Cu3Al (Pmmn) / r²SCAN / Cu 3d orbital occupancy per atom 9.7 / band center ε_3d − EF of occupied Cu states -3.52 eV / Al 3p orbital occupancy per atom 2.8 / band center ε_3p − EF of occupied Al states -4.01 eV
orthorhombic B1 Eu1 S4 Sb1 (Pnma) / r²SCAN / B 2p orbital occupancy per atom 2.3 / S 3p orbital occupancy per atom 4.5 / normalized first moment of the occupied S 3p projected density of states about the VBM -4.29 eV
KLi2BiCl6 (R-3) / r2SCAN+rVV10 / K 3p orbital occupancy per atom 6.0 / normalized first moment of the occupied K 3p projected density of states about the VBM -11.66 eV / Bi 6s orbital occupancy per atom 2.0 / normalized first moment of the occupied Bi 6s projected density of states about the VBM -8.61 eV / Bi 6p orbital occupancy per atom 1.8 / Cl 3p orbital occupancy per atom 5.6
monoclinic C₈H₁₄O₁₀S₂ (P2₁) / r2SCAN+rVV10 / S 3p orbital occupancy per atom 1.4 / normalized first moment of the occupied S 3p projected density of states about the VBM -6.60 eV
rhombohedral Bi1 La3 S6 (R3̄) / r2SCAN+rVV10 / La 5d orbital occupancy per atom 1.7 / La 4f orbital occupancy per atom 0.2 / normalized first moment of the occupied La 4f projected density of states about the VBM -1.35 eV / Bi 6s orbital occupancy per atom 2.0 / normalized first moment of the occupied Bi 6s projected density of states about the VBM -9.58 eV / Bi 6p orbital occupancy per atom 2.1
DyCo3Ga2 (P6/mmm) / r²SCAN / Ga 4p orbital occupancy per atom 2.5 / band center ε_4p − EF of occupied Ga states -3.67 eV
tetragonal Eu5 H1 Sn3 (I4/mcm) / r²SCAN / Eu 5d orbital occupancy per atom 1.4 / band center ε_5d − EF of occupied Eu states -2.08 eV / Eu 4f orbital occupancy per atom 6.8 / band center ε_4f − EF of occupied Eu states -0.31 eV / Sn 5s orbital occupancy per atom 1.3 / band center ε_5s − EF of occupied Sn states -6.80 eV
orthorhombic Hf1 N1 Te1 (Pmmn) / r2SCAN+rVV10 / Hf 5d orbital occupancy per atom 2.2 / band center ε_5d − EF of occupied Hf states -3.69 eV / N 2p orbital occupancy per atom 4.1 / band center ε_2p − EF of occupied N states -3.47 eV / Te 5s orbital occupancy per atom 1.9 / band center ε_5s − EF of occupied Te states -10.42 eV
In2IrO6 (P42/mnm) / r²SCAN / O 2p orbital occupancy per atom 4.8 / normalized first moment of the occupied O 2p projected density of states about the VBM -3.16 eV
trigonal Ag2 Br9 K3 Mn1 (P3̄m1) / r2SCAN+U+rVV10 / K 3p orbital occupancy per atom 6.0 / band center ε_3p − EF of occupied K states -13.15 eV / Ag 4d orbital occupancy per atom 9.6 / band center ε_4d − EF of occupied Ag states -3.68 eV / Mn 3d orbital occupancy per atom 5.2 / band center ε_3d − EF of occupied Mn states -3.91 eV
orthorhombic C₇H₅F₂NO₂ (P2₁2₁2₁) / r2SCAN+rVV10 / N 2p orbital occupancy per atom 3.5 / normalized first moment of the occupied N 2p projected density of states about the VBM -5.63 eV / F 2p orbital occupancy per atom 5.3 / normalized first moment of the occupied F 2p projected density of states about the VBM -5.86 eV
BaNiPtGe2 (I-4m2) / r²SCAN / Ge 4s orbital occupancy per atom 1.6 / band center ε_4s − EF of occupied Ge states -8.84 eV / Ge 4p orbital occupancy per atom 3.2 / band center ε_4p − EF of occupied Ge states -3.24 eV
orthorhombic C1 Sn1 Th3 (Cmcm) / r²SCAN / Sn 5p orbital occupancy per atom 2.8 / band center ε_5p − EF of occupied Sn states -2.05 eV / C 2p orbital occupancy per atom 3.0 / band center ε_2p − EF of occupied C states -2.40 eV
trigonal Br6 Cs1 Th1 Tl1 (P3̄1c) / r2SCAN+rVV10 / Cs 5p orbital occupancy per atom 6.0 / normalized first moment of the occupied Cs 5p projected density of states about the VBM -6.67 eV / Tl 6s orbital occupancy per atom 2.0 / normalized first moment of the occupied Tl 6s projected density of states about the VBM -3.26 eV / Tl 6p orbital occupancy per atom 0.7 / Th 6d orbital occupancy per atom 2.1
tetragonal C3 Ta1 Zr2 (I4/mmm) / r²SCAN / Zr 4d orbital occupancy per atom 2.8 / Ta 5d orbital occupancy per atom 3.6 / C 2p orbital occupancy per atom 3.3 / band center ε_2p − EF of occupied C states -3.59 eV
triclinic C₁₀H₁₂IN₃ (P1̄) / r2SCAN+rVV10 / C 2p orbital occupancy per atom 2.8 / normalized first moment of the occupied C 2p projected density of states about the VBM -5.41 eV / H 1s orbital occupancy per atom 0.7 / normalized first moment of the occupied H 1s projected density of states about the VBM -6.07 eV / N 2p orbital occupancy per atom 2.4 / normalized first moment of the occupied N 2p projected density of states about the VBM -5.98 eV
C4H6ON2S2 (P-1) / r2SCAN+rVV10 / N 2p orbital occupancy per atom 3.4 / normalized first moment of the occupied N 2p projected density of states about the VBM -5.84 eV / S 3p orbital occupancy per atom 4.1 / normalized first moment of the occupied S 3p projected density of states about the VBM -2.72 eV
orthorhombic Ga6 Ru1 (Cmcm) / r²SCAN / Ru 4d orbital occupancy per atom 7.5 / band center ε_4d − EF of occupied Ru states -2.96 eV / Ga 4s orbital occupancy per atom 1.1 / band center ε_4s − EF of occupied Ga states -6.46 eV / Ga 4p orbital occupancy per atom 1.9 / band center ε_4p − EF of occupied Ga states -4.65 eV
triclinic Rb₈CmO₆ (P1̄) / r2SCAN+rVV10 / O 2p orbital occupancy per atom 5.2 / normalized first moment of the occupied O 2p projected density of states about the VBM -1.35 eV
tetragonal Ca1 In1 N1 Y2 (P4/mmm) / r²SCAN / Y 4d orbital occupancy per atom 1.8 / band center ε_4d − EF of occupied Y states -2.04 eV / In 5s orbital occupancy per atom 1.2 / band center ε_5s − EF of occupied In states -5.43 eV / In 5p orbital occupancy per atom 3.0 / band center ε_5p − EF of occupied In states -1.19 eV
orthorhombic Li1 Pa1 Pb1 S4 (Imma) / r2SCAN+rVV10 / S 3p orbital occupancy per atom 4.5 / normalized first moment of the occupied S 3p projected density of states about the VBM -2.12 eV
orthorhombic Eu1 La1 O7 Zr2 (Imma) / r²SCAN / Eu 4f orbital occupancy per atom 6.2 / normalized first moment of the occupied Eu 4f projected density of states about the VBM -0.93 eV / Zr 4d orbital occupancy per atom 1.7 / normalized first moment of the occupied Zr 4d projected density of states about the VBM -3.10 eV / O 2p orbital occupancy per atom 4.9 / normalized first moment of the occupied O 2p projected density of states about the VBM -2.06 eV
monoclinic Ag1 Au6 Ba2 Cu1 (C2/m) / r²SCAN / Au 5d orbital occupancy per atom 9.8 / band center ε_5d − EF of occupied Au states -4.61 eV
monoclinic Ag5 Gd1 Ra2 S6 (C2/m) / r²SCAN / Ag 4d orbital occupancy per atom 9.8 / normalized first moment of the occupied Ag 4d projected density of states about the VBM -3.59 eV / Gd 5d orbital occupancy per atom 1.8 / Gd 4f orbital occupancy per atom 7.1 / normalized first moment of the occupied Gd 4f projected density of states about the VBM -4.96 eV / S 3p orbital occupancy per atom 5.1
cubic Bi1 I1 K2 O6 (Fm3̄m) / r²SCAN / K 3p orbital occupancy per atom 6.0 / normalized first moment of the occupied K 3p projected density of states about the VBM -11.64 eV / Bi 6s orbital occupancy per atom 1.7 / normalized first moment of the occupied Bi 6s projected density of states about the VBM -7.57 eV / Bi 6p orbital occupancy per atom 1.2 / normalized first moment of the occupied Bi 6p projected density of states about the VBM -4.74 eV
Hf2Ti4In3 (C2/m) / r²SCAN / Hf 5d orbital occupancy per atom 3.1 / band center ε_5d − EF of occupied Hf states -1.56 eV / Ti 3d orbital occupancy per atom 2.9 / band center ε_3d − EF of occupied Ti states -1.10 eV / In 5s orbital occupancy per atom 1.1 / band center ε_5s − EF of occupied In states -6.09 eV
tetragonal Ag1 Pd3 Ti2 (P4mm) / r²SCAN / Ti 3d orbital occupancy per atom 2.7 / band center ε_3d − EF of occupied Ti states -2.13 eV / Pd 4d orbital occupancy per atom 9.3 / band center ε_4d − EF of occupied Pd states -3.38 eV / Ag 4d orbital occupancy per atom 9.7 / band center ε_4d − EF of occupied Ag states -5.26 eV
orthorhombic Dy1 Pa1 Po4 (Imm2) / r2SCAN+rVV10 / Dy 5d orbital occupancy per atom 2.0 / band center ε_5d − EF of occupied Dy states -2.85 eV / Pa 6d orbital occupancy per atom 2.8 / band center ε_6d − EF of occupied Pa states -3.40 eV / Pa 5f orbital occupancy per atom 1.8 / band center ε_5f − EF of occupied Pa states -1.09 eV
hexagonal C1 Hf1 In1 Ti1 (P6₃mc) / r²SCAN / Hf 5d orbital occupancy per atom 3.0 / Ti 3d orbital occupancy per atom 2.8 / band center ε_3d − EF of occupied Ti states -2.17 eV / In 5s orbital occupancy per atom 1.2 / band center ε_5s − EF of occupied In states -5.40 eV / In 5p orbital occupancy per atom 2.3
trigonal Ca1 Ga2 La1 Zn2 (P3̄m1) / r²SCAN / La 5d orbital occupancy per atom 2.4 / band center ε_5d − EF of occupied La states -1.95 eV / La 4f orbital occupancy per atom 0.1 / band center ε_4f − EF of occupied La states -1.24 eV / Zn 3d orbital occupancy per atom 9.9 / band center ε_3d − EF of occupied Zn states -7.23 eV
monoclinic Na2 S6 Si2 Zn1 (Cc) / r²SCAN / Zn 3d orbital occupancy per atom 10 / normalized first moment of the occupied Zn 3d projected density of states about the VBM -5.72 eV / Si 3p orbital occupancy per atom 2.2 / S 3p orbital occupancy per atom 4.8 / normalized first moment of the occupied S 3p projected density of states about the VBM -2.11 eV
tetragonal Bi2 F2 O1 Sr2 Ti2 (I4/mmm) / r²SCAN / Bi 6s orbital occupancy per atom 1.8 / band center ε_6s − EF of occupied Bi states -11.23 eV / Bi 6p orbital occupancy per atom 4.2 / band center ε_6p − EF of occupied Bi states -2.59 eV / Ti 3d orbital occupancy per atom 2.7 / band center ε_3d − EF of occupied Ti states -2.39 eV